Calculated properties

Calculations on Hg2Zn2Se3Te in C2 with DFT-r2SCAN yield a conduction-band effective mass of 0.04 m0. Calculations on Ba2PI in P-3m1 with DFT-PBEsol yield a conduction-band effective mass of 0.56 m0.